r2SCAN meta-GGA gives the $\mathrm{Sn_{Ga}}$-$\mathrm{F_{N}}$ complex in wurtzite GaN (P6$_{3}$mc, no. 186) (charge +1, C1 but nearly Cs symmetry) a mean distance from F to 2 Ga neighbours (for the defect's F) of 2.030 Å and a net spin moment of 0 μB.